Calculated properties

| Crystal | System | Functional | Remark | Result |
|---|---|---|---|---|
| AlN | hydrogen in an interstitial position neighboring aluminum-site hafnium, charge +1, spin 1/2, about Cs symmetry, nucleus: Al with 4 N at 1.88 to 1.90 Å, 4.06 Å from the atom with the most spin | hybrid DFT (HSE06) | this charge is never the stable one | quadrupole coupling constant C<sub>Q</sub>(²⁷Al) 3.23 MHz; η 0.04; net spin within the atom's Voronoi cell 0.009 electrons; s-orbital spin population in the atom's PAW sphere 0.002 electrons; local p-channel spin population (PAW-sphere projection) 0.005 electrons; atomic d spin population ρ<sub>d</sub> (PAW sphere) 0.002 electrons |
| alpha-Al<sub>2</sub>O<sub>3</sub> | aluminum-site vanadium, charge -1, spin 3/2, about C3 symmetry, nucleus: Al with 6 O at 1.80 to 2.00 Å, 3.23 Å from the atom with the most spin, mean of 3 alike | PBEsol on HSE06 geometries | - | quadrupole coupling constant C<sub>Q</sub>(²⁷Al) -4.24 MHz; net spin within the atom's Voronoi cell 0.004 electrons |